DFT results

Compound, System, Theory, Remark, ¹¹⁵In nuclear quadrupole coupling constant (C_Q) [MHz], Electric field gradient asymmetry parameter
amorphous InGaZnO4, "In atom (bonded to 6 O; 2.48 Å from the defect) at interstitial H (charge +1; as a hydroxyl; nearest metals Zn at 2.2 Å, Zn at 2.4 Å, In at 2.5 Å, Ga at 2.7 Å and Ga at 2.8 Å)", DFT (r2SCAN), "such values missed their lab check, which had only other elements; a learned potential made the glass", 88, 0.28